First-principles data

According to DFT-r2SCAN, Ga6PtRuBa2 (space group R-3m) has a nearest-neighbour Ru–Ga distance of 2.43 Å, a nearest-neighbour Pt–Ga distance of 2.54 Å and a nearest-neighbour Ba–Ga distance of 3.50 Å.
At the r2SCAN+rVV10 level, BiI2Cl (space group C2/m) shows a nearest-neighbour Bi–Cl distance of 2.76 Å and a nearest-neighbour Bi–I distance of 3.06 Å.